Computed values

According to r2SCAN meta-GGA, an In atom (bonded to 6 O at 2.12 to 2.64 Å) in amorphous oxide with a metal composition of In:Ga:Zn = 3:2:1 (quenched sample no. 8, free of defects) (remark: such values missed their lab check, which had only other elements; a learned potential made the glass) has a ¹¹⁵In quadrupolar coupling constant C_Q of 208 MHz and a quadrupolar asymmetry of 0.34. At the rev-vdW-DF2 on r2SCAN+rVV10 geometries level, one In adatom on 6% biaxially tensile-strained free-standing monolayer 1H-MoS2 with two S vacancies, one on each face, as near as they can be (remark: not checked against measurements; the saddle is unconfirmed; assumes that the spin changes freely; leaving the opening costs more) shows a penetration barrier through the sheet from the landing site of 1.13 eV and a through-plane migration barrier across the sheet from the deepest site of 1.06 eV. At the r2SCAN meta-GGA level, fluorine interstitial at the coincident-site interface joining RuAl(110) to the O-terminated α-quartz-type SiO2(0001) face (most energetically favourable site, 1 impurity atom per 1.26 nm², cell matching 10:6, misorientation 0°, strain on SiO2 1.1%/-1%) (remark: an idealized interface, with no sites tried inside the SiO2; the partner has distorted; may not be fully relaxed; the host has moments that may be an artifact; the interface was relaxed in a higher electronic state) shows a shortest F-Al distance from the solute of 1.77 Å, a Bader charge of solute F of -0.93 e and a Voronoi volume of the F solute of 14.5 Å^3. At the r2SCAN ΔSCF on r2SCAN+rVV10 geometries level, a C atom (in C5H7O2; bonded to H and 2 C) of reacted acetylacetone (enol) (split into C5H7O2 (on La) and H (on O)) on hydroxylated hexagonal La2O3(0001) surface at a coverage of 10.0 OH nm⁻² (surface concentration Γ = 0.83 nm⁻²) (remark: not checked against measurements; one of several forms of this termination; the surface is metastable, as it has a lower form; other products may be lower; a little less sure, as it converged slowly) shows a C 1s core-level shift with respect to the C bound to H and 2 C atoms in gaseous Hacac of -1.99 eV and a final-state (screening) part of the C 1s shift (relative to C bonded to H and 2 C in gaseous Hacac) of -1.22 eV.